Calculated properties

| crystal | symmetry | system | functional | remark | result |
|---|---|---|---|---|---|
| Ca2LaNbO6 | R3 | La antisite on the Nb site (La_Nb) | r²SCAN with HSE06 band edges | further charges may be stable | (-1/-2) defect level above the top of the valence band 1.39 eV; (-1/-2) defect level below the bottom of the conduction band 3.94 eV |
| Sr2ZnSbP | P2_1/m | Sb vacancy (V_Sb) | r²SCAN+rVV10 with HSE06 band edges | further charges may be stable | (+1/0) defect level above the top of the valence band 0.96 eV; (+1/0) defect level below the bottom of the conduction band 0.03 eV |
| Mg6TiO8 | Fm-3m | interstitial O | r²SCAN with HSE06 band edges | - | (0/-1) defect level above the top of the valence band 4.20 eV; (0/-1) defect level below the bottom of the conduction band 1.27 eV; (-1/-2) defect level above the top of the valence band 4.80 eV; (-1/-2) defect level below the bottom of the conduction band 0.67 eV |
| Ba3ZnON2 | P4/mmm | Li atom occupying a Zn lattice site (Li_Zn) | HSE06 | - | (0/-1) defect level above the top of the valence band 0.33 eV; (0/-1) defect level below the bottom of the conduction band 0.96 eV |
| gallium sesquitelluride (Ga2Te3) | Cc | F atom occupying a Te lattice site (F_Te), on the 4a site, fractional coordinates 0.13, 0.42, 0.36 | DD-RSH-CAM | - | (+1/-1) defect level above the top of the valence band 0.73 eV; (+1/-1) defect level below the bottom of the conduction band 0.76 eV |
| alpha-magnesium pyrovanadate | - | Si atom occupying a vanadium lattice site (Si_V), Wyckoff position 4e at (0.19, 0.02, 0.81) | HSE06 | further charges may be stable | (0/-1) defect level above the top of the valence band 1.25 eV; (0/-1) defect level below the bottom of the conduction band 3.54 eV |
| Cu2InAlS4 | I-42m | interstitial H | r²SCAN with HSE06 band edges | - | (+1/-1) defect level above the top of the valence band 1.19 eV; (+1/-1) defect level below the bottom of the conduction band 0.57 eV |
| Ag2CdSiTeSe3 | Cm | In on Cd's site | HSE06 | - | (+1/0) defect level above the top of the valence band 1.19 eV; (+1/0) defect level below the bottom of the conduction band 0.02 eV |
| SrCa2BiN | P4/mmm | Sr vacancy (V_Sr) | r²SCAN+rVV10 with HSE06 band edges | further charges may be stable | (0/-1) defect level above the top of the valence band 0.00 eV; (0/-1) defect level below the bottom of the conduction band 0.83 eV; (-1/-2) defect level above the top of the valence band 0.02 eV; (-1/-2) defect level below the bottom of the conduction band 0.81 eV |
| Sb4(P2Se6)3 | P21/c | Se vacancy, site 4e at 0.13 0.15 0.06 | DD-RSH-CAM | - | (+2/0) defect level above the top of the valence band 0.55 eV; (+2/0) defect level below the bottom of the conduction band 1.67 eV; (0/-1) defect level above the top of the valence band 1.89 eV; (0/-1) defect level below the bottom of the conduction band 0.33 eV; (-1/-2) defect level above the top of the valence band 1.92 eV; (-1/-2) defect level below the bottom of the conduction band 0.30 eV |
| Sr2ZnBiP | P2_1/m | Sr vacancy (V_Sr), Wyckoff position 2e at (0.19, 0.25, 0.39) | HSE06 | - | (0/-1) defect level above the top of the valence band 0.00 eV; (0/-1) defect level below the bottom of the conduction band 0.84 eV; (-1/-2) defect level above the top of the valence band 0.03 eV; (-1/-2) defect level below the bottom of the conduction band 0.81 eV |
| La2O2(O2) | C2/m | O vacancy (V_O), atomic position 4i: 0.15, 0, 0.86 | DD-RSH-CAM | - | (0/-2) defect level above the top of the valence band 3.36 eV; (0/-2) defect level below the bottom of the conduction band 3.31 eV |
| ordered inverse spinel magnesium gallium oxide | P4_122 | Ga antisite on the Mg site (Ga_Mg) | HSE06 | further charges may be stable | (+1/0) defect level above the top of the valence band 4.71 eV; (+1/0) defect level below the bottom of the conduction band 0.04 eV |
| BiSb3Te6 | R-3m | F atom occupying a Te lattice site (F_Te), 18h site at (0.16, 0.84, 0.12) | r²SCAN+rVV10 with HSE06 band edges | further charges may be stable | (+1/-1) defect level above the top of the valence band 0.29 eV; (+1/-1) defect level below the bottom of the conduction band 0.23 eV |
| polar orthorhombic zirconium(IV) oxide | - | C atom occupying a Zr lattice site (C_Zr) | DD-RSH-CAM | - | (+1/0) defect level above the top of the valence band 1.70 eV; (+1/0) defect level below the bottom of the conduction band 4.74 eV; (0/-2) defect level above the top of the valence band 4.98 eV; (0/-2) defect level below the bottom of the conduction band 1.46 eV |
| Sr2TaN3 | C2/c | N vacancy (V_N), 8f (0.17, 0.34, 0.37) | r²SCAN with HSE06 band edges | further charges may be stable | (+2/+1) defect level above the top of the valence band 1.05 eV; (+2/+1) defect level below the bottom of the conduction band 2.46 eV; (+1/0) defect level above the top of the valence band 2.60 eV; (+1/0) defect level below the bottom of the conduction band 0.92 eV; (0/-1) defect level above the top of the valence band 3.17 eV; (0/-1) defect level below the bottom of the conduction band 0.35 eV |
| ordered In0.75Ga0.25P | P-43m | P vacancy (V_P) | HSE06 | further charges may be stable | (+3/+1) defect level above the top of the valence band 0.21 eV; (+3/+1) defect level below the bottom of the conduction band 1.36 eV; (+1/-1) defect level above the top of the valence band 1.17 eV; (+1/-1) defect level below the bottom of the conduction band 0.40 eV |
| Sb2Te2S | R-3m | S on Sb's site | r²SCAN+rVV10 with HSE06 band edges | - | (0/-1) defect level above the top of the valence band 0.00 eV; (0/-1) defect level below the bottom of the conduction band 0.46 eV |
| Ca5Bi3F | I4/mcm | Bi interstitial (Bi_i) | HSE06 | further charges may be stable | (0/-1) defect level above the top of the valence band 0.00 eV; (0/-1) defect level below the bottom of the conduction band 0.42 eV |
| BaTaF7 | Pa-3 | Hf on Ta's site | r²SCAN with HSE06 band edges | - | (0/-1) defect level above the top of the valence band 1.92 eV; (0/-1) defect level below the bottom of the conduction band 6.14 eV |
| CuTiPSe5 | P-1 | F on Se's site, site 2i at 0.28 0.44 0.67 | r²SCAN+rVV10 with HSE06 band edges | - | (+1/0) defect level above the top of the valence band 0.41 eV; (+1/0) defect level below the bottom of the conduction band 0.52 eV; (0/-1) defect level above the top of the valence band 0.64 eV; (0/-1) defect level below the bottom of the conduction band 0.29 eV |
| tetragonal yttrium orthoniobate | - | O interstitial (O_i) | r²SCAN with HSE06 band edges | - | (+2/+1) defect level above the top of the valence band 0.82 eV; (+2/+1) defect level below the bottom of the conduction band 4.63 eV; (+1/0) defect level above the top of the valence band 0.95 eV; (+1/0) defect level below the bottom of the conduction band 4.51 eV; (0/-2) defect level above the top of the valence band 2.55 eV; (0/-2) defect level below the bottom of the conduction band 2.91 eV |
| Cu2CdGeTeSe3 | Cm | F atom occupying a Se lattice site (F_Se), on the 2a site, fractional coordinates 0.89, 0, 0.75 | r²SCAN+rVV10 with HSE06 band edges | - | (+1/-1) defect level above the top of the valence band 0.44 eV; (+1/-1) defect level below the bottom of the conduction band 0.35 eV |
| Li3Zn2SbO6 | C2/m | Sb antisite on the Zn site (Sb_Zn) | r²SCAN with HSE06 band edges | further charges may be stable | (+3/+1) defect level above the top of the valence band 2.89 eV; (+3/+1) defect level below the bottom of the conduction band 1.65 eV |